First-principles data

According to r2SCAN+rVV10, OsTc₂O₈ [P-3m1] has an energy offset between the first and second valence bands of 0.39 eV.
At the r2SCAN+U level, brownmillerite Ca₂MnAlO₅ shows a Bader partial charge averaged over Ca sites of 1.59 e, a Bader partial charge averaged over Mn sites of 1.80 e, a Bader partial charge averaged over Al sites of 2.55 e and a Bader partial charge averaged over O sites of -1.51 e.
At the HSE06 level, CsNaCeSe₃ [P2₁/m] shows a theoretical energy gap of 1.87 eV.
According to r2SCAN+U, AgCuF₃ [P6₃/mmc] has a formation energy per atom of -1.55 eV per atom.